First-principles data

Calculations on a Ga atom (bonded to 4 O; 2.35 Å from the defect) at interstitial H (charge -1; as a hydroxyl; nearest metals Ga at 2.4 Å, Ga at 2.5 Å, Zn at 2.5 Å, Zn at 3.2 Å and In at 3.4 Å) in low-density a-InGaZnO4 (ρ = 4.75 g/cm³) with DFT-r2SCAN (remark: such values missed their lab check; a learned potential made the glass; metals trap two of the electrons, and in HSE06 such forms are almost never as stable as charge +1; includes a lasting rearrangement of the glass) yield a quadrupole interaction constant C_Q of the ⁷¹Ga nucleus of 21.7 MHz and a quadrupolar asymmetry of 0.10.